triclinic Li$_{5}$Mn$_{3}$Cr$_{2}$O$_{10}$ in P$\bar{1}$, No. 2; r2SCAN+U shifted to the HSE06 gap; RI at 589 nm (vibration direction 30° from a) 2.16; refractive index (589 nm, 31° from c) 2.27; refractive index n at 31° from [010] (λ = 589 nm) 2.50
orthorhombic CuGaP$_{2}$Cl$_{4}$ in Ccce, No. 68; r2SCAN+rVV10 shifted to the HSE06 gap; refractive index along the a axis at 589 nm 2.03; refractive index n along [010] at λ = 589 nm 2.15; refractive index at 589 nm for light polarized along c 2.02
rhombohedral Tl$_{2}$Ba(CO$_{3}$)$_{2}$ in R$\bar{3}$m, No. 166; r2SCAN shifted to the HSE06 gap; refractive index at 589 nm (E ⊥ c) 1.95; refractive index at 589 nm for light polarized along c 1.76
triclinic CsUH$_{2}$Br$_{8}$ in P$\bar{1}$, No. 2; r2SCAN+rVV10 shifted to the HSE06 gap; RI at 589 nm (vibration direction 34° from a) 1.91; refractive index n at 31° from [010] (λ = 589 nm) 1.93; refractive index (589 nm, 36° from c) 2.00
monoclinic Sr$_{3}$Al$_{2}$Bi$_{4}$ in C2/c, No. 15; r2SCAN shifted to the HSE06 gap + SOC; RI at 589 nm (vibration direction 30° from a) 3.82; refractive index (589 nm, 29° from c) 3.99; refractive index n along [010] at λ = 589 nm 4.10
Mn2ThO6 in C2/m; r2SCAN+U shifted to the HSE06 gap; refractive index (589 nm, 15° from c) 2.44; RI at 589 nm (vibration direction 44° from a) 2.49; refractive index n along [010] at λ = 589 nm 3.25
tetragonal KCO in I4/mmm, No. 139; r2SCAN shifted to the HSE06 gap; refractive index at 589 nm (E ⊥ c) 1.57; refractive index at 589 nm for light polarized along c 1.99
hexagonal Ca$_{4}$OCl$_{6}$ in P6$_{3}$mc, No. 186; r2SCAN shifted to the HSE06 gap; refractive index at 589 nm (E ⊥ c) 1.80; refractive index at 589 nm for light polarized along c 1.81
orthorhombic RbSrVF$_{6}$ in Imma, No. 74; r2SCAN+U shifted to the HSE06 gap; refractive index along the a axis at 589 nm 1.44; refractive index n along [010] at λ = 589 nm 1.48; refractive index at 589 nm for light polarized along c 1.48
monoclinic C$_{4}$H$_{9}$NO in P2$_{1}$/c, No. 14; r2SCAN+rVV10 shifted to the HSE06 gap; refractive index at 589 nm nearly parallel to a* 1.54; refractive index n along [010] at λ = 589 nm 1.55; refractive index (589 nm, 3° from c) 1.65
trigonal Cs$_{3}$Fe$_{2}$Cl$_{9}$ in P$\bar{3}$m1, No. 164; r2SCAN+U+rVV10 shifted to the HSE06 gap; refractive index at 589 nm (E ⊥ c) 2.02; refractive index at 589 nm for light polarized along c 1.99
monoclinic CsAlP$_{2}$SeS$_{6}$ in C2, No. 5; r2SCAN+rVV10 shifted to the HSE06 gap; RI (λ = 589 nm, ⊥ ab plane) 2.16; refractive index n along [010] at λ = 589 nm 2.34; refractive index along the a axis at 589 nm 2.40
trigonal TlPbFeF$_{6}$ in P3, No. 143; r2SCAN+U shifted to the HSE06 gap; refractive index at 589 nm (E ⊥ c) 1.82; refractive index at 589 nm for light polarized along c 1.78
RbInCrBr6 in P312; r2SCAN+U+rVV10 shifted to the HSE06 gap; refractive index at 589 nm (E ⊥ c) 2.37; refractive index at 589 nm for light polarized along c 1.95
monoclinic BaLa$_{7}$Mg$_{5}$Nb$_{3}$O$_{24}$ in Cm, No. 8; r2SCAN shifted to the HSE06 gap; refractive index (589 nm, 43° from c) 2.12; refractive index n along [010] at λ = 589 nm 2.13; RI at 589 nm (vibration direction 32° from a) 2.17
triclinic CuFeIBr$_{3}$ in P1, No. 1; r2SCAN+U+rVV10 shifted to the HSE06 gap; refractive index n at 25° from [010] (λ = 589 nm) 3.32; RI at 589 nm (vibration direction 29° from a) 3.40; refractive index (589 nm, 60° from c) 4.00
rhombohedral La$_{7}$FeBr$_{12}$ in R$\bar{3}$, No. 148; r2SCAN+rVV10 shifted to the HSE06 gap; refractive index at 589 nm (E ⊥ c) 2.98; refractive index at 589 nm for light polarized along c 2.65
orthorhombic Ca$_{2}$ZnSb$_{2}$ in Pnma, No. 62; r2SCAN+rVV10 shifted to the HSE06 gap; refractive index along the a axis at 589 nm 4.03; refractive index n along [010] at λ = 589 nm 4.40; refractive index at 589 nm for light polarized along c 4.40
monoclinic Li$_{5}$NpSe$_{5}$ in C2/m, No. 12; r2SCAN shifted to the HSE06 gap; n(589 nm) nearly ⊥ ab 2.62; refractive index n along [010] at λ = 589 nm 2.66; RI at 589 nm (vibration direction 4° from a) 2.69
BaMnBr5 in C2/c; r2SCAN+U+rVV10 shifted to the HSE06 gap; refractive index (589 nm, 15° from c) 2.00; refractive index n along [010] at λ = 589 nm 2.68; RI at 589 nm (vibration direction 42° from a) 2.93
monoclinic Ta$_{3}$Ni$_{5}$Sb$_{5}$ in C2, No. 5; r2SCAN shifted to the HSE06 gap; RI at 589 nm (vibration direction 29° from a) 4.87; refractive index (589 nm, 16° from c) 5.21; refractive index n along [010] at λ = 589 nm 5.20
tetragonal CsAt$_{2}$ in I4/mmm, No. 139; r2SCAN+rVV10 shifted to the HSE06 gap; refractive index at 589 nm (E ⊥ c) 1.94; refractive index at 589 nm for light polarized along c 6.69
orthorhombic Li$_{2}$MnSiSe$_{4}$ in Pmn2$_{1}$, No. 31; r2SCAN shifted to the HSE06 gap; refractive index along the a axis at 589 nm 2.32; refractive index n along [010] at λ = 589 nm 2.27; refractive index at 589 nm for light polarized along c 2.32
monoclinic GaCl (gallium(I) chloride) in C2/m, No. 12; r2SCAN+rVV10 shifted to the HSE06 gap; refractive index n along [010] at λ = 589 nm 2.98; n(589 nm) nearly ⊥ ab 2.04; RI at 589 nm (vibration direction 9° from a) 2.15
tetragonal SrZnCl$_{4}$ in I4$_{1}$/a, No. 88; r2SCAN+rVV10 shifted to the HSE06 gap; refractive index at 589 nm (E ⊥ c) 1.79; refractive index at 589 nm for light polarized along c 1.77
trigonal LiPbCeBr$_{6}$ in P$\bar{3}$1c, No. 163; r2SCAN+U shifted to the HSE06 gap; refractive index at 589 nm (E ⊥ c) 1.88; refractive index at 589 nm for light polarized along c 1.87
AgBSe2 in I-42d; r2SCAN shifted to the HSE06 gap; refractive index at 589 nm (E ⊥ c) 3.04; refractive index at 589 nm for light polarized along c 2.91
monoclinic SrCa$_{2}$SnTe$_{4}$ in P2/m, No. 10; r2SCAN+rVV10 shifted to the HSE06 gap; RI at 589 nm (vibration direction 10° from a) 3.20; refractive index (589 nm, 29° from c) 3.30; refractive index n along [010] at λ = 589 nm 3.34
orthorhombic K$_{5}$RhO$_{4}$F$_{2}$ in Amm2, No. 38; r2SCAN shifted to the HSE06 gap; refractive index along the a axis at 589 nm 1.77; refractive index n along [010] at λ = 589 nm 1.73; refractive index at 589 nm for light polarized along c 1.81
LaCeTi2O6 in Pmn21; r2SCAN+U shifted to the HSE06 gap; refractive index along the a axis at 589 nm 2.66; refractive index n along [010] at λ = 589 nm 3.12; refractive index at 589 nm for light polarized along c 2.91
trigonal TlNi$_{2}$S$_{3}$ in P$\bar{3}$m1, No. 164; r2SCAN shifted to the HSE06 gap; refractive index at 589 nm (E ⊥ c) 4.12; refractive index at 589 nm for light polarized along c 3.49
monoclinic BaAuSbTe$_{3}$ in P2$_{1}$/m, No. 11; r2SCAN+rVV10 shifted to the HSE06 gap; RI at 589 nm (vibration direction 11° from a) 4.49; refractive index n along [010] at λ = 589 nm 4.83; refractive index (589 nm, 24° from c) 5.54